Calculated properties

At the r2SCAN meta-GGA level, N diffusion along the Σ19 (116)[1-10] symmetric tilt grain boundary in bcc Mo (remark: this method missed its lab check) shows an energy of substitutional N relative to the lowest-energy N configuration there of 0.89 eV and a ΔE(N_i) relative to the most stable N state there of 0.00 eV. At the RPBE level, N diffusion along the coincidence interface of Ru(0001) with TiN(001) (16:11 heterointerface supercell, azimuthal angle 4.3°, misfit strain of 3.1% and -0.2% accommodated in TiN) (remark: the same calculation in r2SCAN missed its lab check; an idealized interface) shows an energy of substitutional N relative to the lowest-energy N configuration there of 0.17 eV and a ΔE(N_i) relative to the most stable N state there of 0.00 eV. At the r2SCAN meta-GGA level, N grain-boundary diffusion in the Σ = 11 (113)[1-10] symmetric tilt GB of FCC Ag (remark: this method missed its lab check) shows an energy of substitutional N relative to the lowest-energy N configuration there of 0.68 eV and a ΔE(N_i) relative to the most stable N state there of 0.00 eV. According to DFT (PBEsol), volume diffusion of nitrogen in ruthenium (remark: the same calculation in r2SCAN missed its lab check) has an energy of substitutional N relative to the lowest-energy N configuration there of 1.79 eV and a ΔE(N_i) relative to the most stable N state there of 0.00 eV. According to DFT (PBEsol), N diffusion along the symmetrical [1-10] tilt boundary (Σ = 3, (112) boundary plane) in face-centred cubic Cu (remark: the same calculation in r2SCAN missed its lab check) has an energy of substitutional N relative to the lowest-energy N configuration there of 0.58 eV and a ΔE(N_i) relative to the most stable N state there of 0.00 eV.